C17H18ClNO in P-1 by r²SCAN+rVV10 → number of 2p electrons per carbon atom in filled states 2.8, centre of gravity of the occupied C 2p states with respect to the top of the valence band -5.00 eV, number of 1s electrons per hydrogen atom in filled states 0.7, centre of gravity of the occupied H 1s states with respect to the top of the valence band -5.35 eV, number of 2p electrons per oxygen atom in filled states 4.6, centre of gravity of the occupied O 2p states with respect to the top of the valence band -3.21 eV
Mn2ZnF6 in P42/mnm by r²SCAN+U → number of 3d electrons per zinc atom in filled states 10, centre of gravity of the occupied Zn 3d states with respect to the top of the valence band -4.52 eV, number of 3d electrons per manganese atom in filled states 5.1, centre of gravity of the occupied Mn 3d states with respect to the top of the valence band -1.67 eV, number of 2p electrons per fluorine atom in filled states 5.8, centre of gravity of the occupied F 2p states with respect to the top of the valence band -4.45 eV
V2O3(SO4)2 in P21/c by r²SCAN → number of 3d electrons per vanadium atom in filled states 2.9, centre of gravity of the occupied V 3d states with respect to the top of the valence band -3.16 eV, number of 3p electrons per sulfur atom in filled states 1.2, centre of gravity of the occupied S 3p states with respect to the top of the valence band -6.13 eV, number of 2p electrons per oxygen atom in filled states 4.7, centre of gravity of the occupied O 2p states with respect to the top of the valence band -2.64 eV
GaV2N MAX phase by r²SCAN → number of 3d electrons per vanadium atom in filled states 3.7, occupied V 3d band center relative to the Fermi level -2.58 eV, number of 4s electrons per gallium atom in filled states 1.1, occupied Ga 4s band center relative to the Fermi level -6.85 eV, number of 4p electrons per gallium atom in filled states 2.3, occupied Ga 4p band center relative to the Fermi level -3.74 eV